DFT results

Task: estimate the r2SCAN, of the electrons alone, at long wavelengths result for ThRhSb (F-43m).
Answer: refractive index 4.240 and birefringence 0.000